Task: estimate the r2SCAN result for Rh2 Ta1 V1 (space group P4/mmm).
Answer: ε″ (interband, 0.5 eV) 74, ε″ (interband, 0.75 eV) 44, ε″ (interband, 1 eV) 35, ε″ (interband, 1.25 eV) 37, ε″ (interband, 1.5 eV) 34 and ε″ (interband, 2 eV) 27

Task: estimate the r2SCAN result for In7 Mg3 (space group C2/m).
Answer: ε″ (interband, 3 eV) 4.5 and ε″ (interband, 5 eV) 0.95

Q: What does r2SCAN give for Au1 La2 Sn3 (space group Fmmm)?
A: The ε″ (interband, 0.5 eV) is 43, the ε″ (interband, 0.75 eV) is 25, the ε″ (interband, 1 eV) is 31, the ε″ (interband, 1.25 eV) is 31, the ε″ (interband, 1.5 eV) is 29 and the ε″ (interband, 2 eV) is 17.

Q: What does r2SCAN give for Al2 As1 Sc5 (space group I4/mcm)?
A: The ε″ (interband, 3 eV) is 9.8 and the ε″ (interband, 5 eV) is 7.2.

Q: What does r2SCAN give for Pd4 Sb3 Sr2 (space group Cmce)?
A: The ε″ (interband, 0.5 eV) is 66, the ε″ (interband, 0.75 eV) is 57, the ε″ (interband, 1 eV) is 30, the ε″ (interband, 1.25 eV) is 19, the ε″ (interband, 1.5 eV) is 16 and the ε″ (interband, 2 eV) is 10.

Task: estimate the r2SCAN result for In4 Ni4 Y3 (space group Immm).
Answer: ε″ (interband, 0.5 eV) 95, ε″ (interband, 0.75 eV) 52, ε″ (interband, 1 eV) 31, ε″ (interband, 1.25 eV) 23, ε″ (interband, 1.5 eV) 21 and ε″ (interband, 2 eV) 17

Q: What does r2SCAN give for CaZn11Ge (space group C2/m)?
A: The ε″ (interband, 3 eV) is 14 and the ε″ (interband, 5 eV) is 3.3.

Task: estimate the r2SCAN result for Cu5 Sr1 (space group F-43m).
Answer: ε″ (interband, 0.5 eV) 65, ε″ (interband, 0.75 eV) 42, ε″ (interband, 1 eV) 34, ε″ (interband, 1.25 eV) 34, ε″ (interband, 1.5 eV) 22 and ε″ (interband, 2 eV) 13

Task: estimate the r2SCAN result for Ti4Ga2CO (space group P-3m1).
Answer: ε″ (interband, 3 eV) 13 and ε″ (interband, 5 eV) 14

Task: estimate the r2SCAN result for Y5Hf3N8 (space group R-3m).
Answer: ε″ (interband, 3 eV) 1.6 and ε″ (interband, 5 eV) 4.2

Q: What does r2SCAN give for SrCa2B18 (space group P4/mmm)?
A: The ε″ (interband, 3 eV) is 6.7 and the ε″ (interband, 5 eV) is 8.0.

Q: What does r2SCAN give for Ag1 Al6 Pd5 (space group P2/m)?
A: The ε″ (interband, 0.5 eV) is 20, the ε″ (interband, 0.75 eV) is 6.1, the ε″ (interband, 1 eV) is 2.8, the ε″ (interband, 1.25 eV) is 1.6, the ε″ (interband, 1.5 eV) is 1.1 and the ε″ (interband, 2 eV) is 0.94.

Task: estimate the r2SCAN result for Ho1 In1 Mg1 (space group P-62m).
Answer: ε″ (interband, 3 eV) 13 and ε″ (interband, 5 eV) 7.3

Q: What does r2SCAN give for LaNi2Cu10 (space group Fmmm)?
A: The ε″ (interband, 3 eV) is 13 and the ε″ (interband, 5 eV) is 5.9.

Q: What does r2SCAN give for Au1 Pd1 Sc1 (space group Cmcm)?
A: The ε″ (interband, 3 eV) is 13 and the ε″ (interband, 5 eV) is 7.5.

Q: What does r2SCAN give for NbO2 (space group C2/m)?
A: The ε″ (interband, 3 eV) is 3.3 and the ε″ (interband, 5 eV) is 2.9.